DFT results

At the DFT-PBE level, Mn2Ni3Au3 (P-4m2) (remark: doubtful) shows a density of states N(E) averaged over approximately E$_F$ ± 0.2 eV of 0.377 states/eV per atom and a DOS spin polarization near E$_F$ of 6.87 %.

According to MACE-MPA-0 (machine-learned potential), In$_2$CaSi$_2$ (P4mm, No. 99) has a lowest optical phonon frequency at Γ (imaginary shown as negative) of 73.12 1/cm.

According to DFT (LDA), a 2D slab of TaS$_2$ has a density of states N(E) averaged over approximately E$_F$ ± 0.2 eV of 0.733 states/eV per atom.

At the PET-OMat-S (machine-learned potential) level, Sn3C2Ge (P3m1) (remark: doubtful: it includes the strain energy of another functional's geometry) shows an E$_f$ of 0.72 eV/atom.

According to DFT-PBEsol, Sc2InGaSe6 (R3) (remark: doubtful: it includes the strain energy of another functional's geometry) has an E$_f$ of -1.01 eV/atom.

According to PBE+D4, zinc-blende GaAs (ε$_{biax}$ = +1% in the (110) plane) has a strain energy per atom of 2.199 meV atom⁻¹ and a mean biaxial stress (tension positive) of 1.505 GPa.

According to DFT (LDA), Cr2WMoN4 (P3m1) (+2.4% biaxial strain in the (0001) plane) has a density of states N(E) averaged over approximately E$_F$ ± 0.4 eV of 0.589 states/eV per atom, a strain energy per atom of 23.95 meV atom⁻¹ and a mean biaxial stress (tension positive) of 17.27 GPa.

At the GW (G0W0 from PBE) level, antifluorite Li$_2$Te (at 0.5 GPa) shows a calculated minimum direct band gap of 4.637 eV.

According to GFN1-xTB (tight binding), MoVTi$_2$N$_4$ (Cm, No. 8) (ε$_{biax}$ = +2.4% in the (010) plane) has a cell volume per atom of 8.8 Å3/atom.

At the DFT-PBE level, a 2D slab of CdO shows a ⟨d$_{NN}$⟩ of 2.243 Å, an a of 4.476 Å and an average Cd-site bond length (4 nearest neighbors) of 2.243 Å.

At the DFT (LDA) level, GeBi3SbTe7 (P3m1) shows a hole effective mass (harmonic mean over directions) of 0.081 m_e.

According to DFT-PBE, CrLiSi$_2$O$_6$ pyroxene (C2/c, No. 15) (alternating spin-up and spin-down (001) planes) has a magnetic moment per atom of 0.00 μB per atom.

At the DFT-PBEsol level, GeSiO$_4$ (P6$_3$mc, No. 186) (remark: doubtful) shows an a of 5.434 Å and a c of 8.868 Å.

According to DFT-PBEsol, Ti2Ru4RhAl3 (P4mm) has a cell volume per atom of 13.6 Å3/atom.

At the HSE06@PBE level, Ta$_2$Li$_{16}$N$_8$O (R-3, No. 148) shows a calculated minimum direct band gap of 4.615 eV.

At the PET-OMAD-S (machine-learned potential) level, NbTi$_2$CN$_2$ (Amm2, No. 38) (ε$_{biax}$ = +1% in the (100) plane) shows a strain energy per atom of 3.799 meV atom⁻¹ and a mean biaxial stress (tension positive) of 5.941 GPa.